O vacancy in the vicinity of the a-In3GaZn2O8/a-Al2O3 interface, 1.7 Å into the amorphous In3GaZn2O8 from interface 2, total charge +2, reaction: H in the O vacancy + H on a nearby anion → the vacancy + H2; r2SCAN + harmonic transition-state theory (remark: one path at one site in one model; may include a change elsewhere in the stack; only H's modes are counted, with one too many at the saddle; no tunnelling; not checked against measurements); kH/kD for the forward reaction at 125 °C: 1.7; kH/kD for the forward reaction at 400 °C: 1.3
O vacancy in the vicinity of the a-InGa3Zn2O8/a-Al2O3 interface, 2.0 Å into the amorphous Al2O3 from interface 1, total charge +2, reaction: H in the O vacancy + H on a nearby anion → the vacancy + H2; r2SCAN + harmonic transition-state theory (remark: one path at one site in one model; only H's modes are counted; no tunnelling; not checked against measurements); kH/kD for the forward reaction at 125 °C: 3.2; kH/kD for the forward reaction at 400 °C: 2.1; kH/kD for the reverse reaction at 125 °C: 2.2; kH/kD for the reverse reaction at 400 °C: 2.0
regular Si-O bond near the interface of nitrided SiO2 on 4H-SiC(11-20), 0.7 Å into the amorphous SiO2 from interface 1, total charge 0, reaction: Si-O + H2O → Si-OH + H-O; r2SCAN + harmonic transition-state theory (remark: one path at one site in one model; may include a change elsewhere in the stack; only H's modes are counted; no tunnelling; not checked against measurements); kH/kD for the forward reaction at 125 °C: 3.9; kH/kD for the forward reaction at 400 °C: 2.5; kH/kD for the reverse reaction at 125 °C: 3.4; kH/kD for the reverse reaction at 400 °C: 2.3
threefold-coordinated O with a dangling bond (bonded to three Hf) near the a-HfO2/monolayer-WS2 interface, 1.4 Å into the amorphous HfO2 from interface 2, total charge 0, reaction: O-H + H′2 → O-H′ + HH′; r2SCAN+rVV10 + harmonic transition-state theory (remark: one path at one site in one model; more than one step, with one saddle converged; only H's modes are counted; no tunnelling; not checked against measurements); kH/kD for the forward reaction at 125 °C: 2.4; kH/kD for the forward reaction at 400 °C: 2.2; kH/kD for the reverse reaction at 125 °C: 2.4; kH/kD for the reverse reaction at 400 °C: 2.2
O vacancy in the vicinity of the a-InGaZnO4/a-HfO2 interface, 5.7 Å into the amorphous HfO2 from interface 1, total charge +2, reaction: H in the O vacancy + H on a nearby anion → the vacancy + H2; r2SCAN + harmonic transition-state theory (remark: one path at one site in one model; the reactants have a lower arrangement; only H's modes are counted; no tunnelling; not checked against measurements); kH/kD for the forward reaction at 125 °C: 3.3; kH/kD for the forward reaction at 400 °C: 2.2
O vacancy near the interface of HfO2/SiO2 on the (001) surface of Si, 0.3 Å into the Si from interface 1, the upper (001) face of Si against SiO2, total charge 0, reaction: among the atoms of Si-Si + HCl, a step that breaks Si-Si, Hf-Cl and O-H and forms Si-H, Si-Cl and Si-H; r2SCAN + harmonic transition-state theory (remark: one path at one site in one model; a more direct path may be much lower; an end point may not be fully relaxed; more than one step, with one saddle converged; only H's modes are counted; no tunnelling; not checked against measurements); kH/kD for the forward reaction at 125 °C: 3.4; kH/kD for the forward reaction at 400 °C: 2.1
Si dangling bond (two O neighbors and one Si neighbor) near the interface between SiO2 and Si0.75Ge0.25(110) pseudomorphically strained to Si, 1.4 Å into the amorphous SiO2 from interface 1, total charge 0, reaction: Si-H + H′2 → Si-H′ + HH′; r2SCAN + harmonic transition-state theory (remark: one path at one site in one model; only H's modes are counted; no tunnelling; the same calculation in HSE06 missed its lab check); kH/kD for the forward reaction at 125 °C: 2.5; kH/kD for the forward reaction at 400 °C: 2.2; kH/kD for the reverse reaction at 125 °C: 2.0; kH/kD for the reverse reaction at 400 °C: 2.0
three-coordinated Ge defect (2 × Ge, 1 × O neighbors) near the interface of Ge(001) with GeO2, 0.9 Å into the Ge from interface 1, total charge -1, reaction: Ge-H + H in a bond of the channel → bare Ge + H2; r2SCAN + harmonic transition-state theory (remark: one path at one site in one model; the bonds that change differ from those named; only H's modes are counted; no tunnelling; not checked against measurements); kH/kD for the forward reaction at 125 °C: 3.1; kH/kD for the forward reaction at 400 °C: 2.1; kH/kD for the reverse reaction at 125 °C: 3.5; kH/kD for the reverse reaction at 400 °C: 2.6
a regular O atom near the interface of amorphous SiO2 on amorphous InGaZnO4 (model 2), 1.8 Å into the amorphous SiO2 from interface 2, total charge +1, reaction: O-H → H on another O, sought towards the channel's middle; r2SCAN + harmonic transition-state theory (remark: one path at one site in one model; only H's modes are counted; no tunnelling; not checked against measurements); kH/kD for the forward reaction at 125 °C: 1.5; kH/kD for the forward reaction at 400 °C: 1.5
O₂Si≡Si• centre near the SiO2/Si(110) interface, 1.4 Å into the amorphous SiO2 from interface 1, total charge 0, reaction: Si-H + HF → Si-F + H2; r2SCAN + harmonic transition-state theory (remark: one path at one site in one model; only H's modes are counted; no tunnelling; not checked against measurements); kH/kD for the forward reaction at 125 °C: 3.6; kH/kD for the forward reaction at 400 °C: 2.4
O vacancy near the interface of SiO2 on relaxed Si0.25Ge0.75(001), 0.1 Å into the Si0.25Ge0.75 from interface 1, total charge 0, reaction: Si-Si + H2O → Si-OH + H-Si; r2SCAN + harmonic transition-state theory (remark: one path at one site in one model; only H's modes are counted; no tunnelling; not checked against measurements); kH/kD for the forward reaction at 125 °C: 4.5; kH/kD for the forward reaction at 400 °C: 2.6; kH/kD for the reverse reaction at 125 °C: 1.9; kH/kD for the reverse reaction at 400 °C: 1.6
unsaturated bond on a Si atom bonded to three other Si atoms, close to the interface of HfO2 on Si(001), 0.7 Å into the Si from interface 2, the lower (001) face of Si against HfO2, total charge +1, reaction: Si-H + H in a bond of the channel → bare Si + H2; r2SCAN + harmonic transition-state theory (remark: one path at one site in one model; only H's modes are counted; no tunnelling; the same calculation in HSE06 missed its lab check); kH/kD for the forward reaction at 125 °C: 1.9; kH/kD for the forward reaction at 400 °C: 1.6; kH/kD for the reverse reaction at 125 °C: 2.5; kH/kD for the reverse reaction at 400 °C: 2.2
regular Al-O bonding site near the all-amorphous interface of Al2O3 on InGaZn4O7, 2.9 Å into the amorphous Al2O3 from interface 1, total charge 0, reaction: Al-O + H2O → Al-OH + H-O; r2SCAN + harmonic transition-state theory (remark: one path at one site in one model; the bonds that change differ from those named; more than one step, with one saddle converged; only H's modes are counted, with one too many at the saddle; no tunnelling; not checked against measurements); kH/kD for the forward reaction at 125 °C: 0.9; kH/kD for the forward reaction at 400 °C: 1.0; kH/kD for the reverse reaction at 125 °C: 0.9; kH/kD for the reverse reaction at 400 °C: 0.9
a regular Al-O bond near the interface of amorphous Al2O3 on bixbyite In2O3(001), 0.4 Å into the amorphous Al2O3 from interface 1, total charge 0, reaction: Al-O + H2 → Al-H + H-O; r2SCAN + harmonic transition-state theory (remark: one path at one site in one model; the bonds that change differ from those named; only H's modes are counted, with one too many at the saddle; no tunnelling; not checked against measurements); kH/kD for the forward reaction at 125 °C: 1.5; kH/kD for the forward reaction at 400 °C: 1.4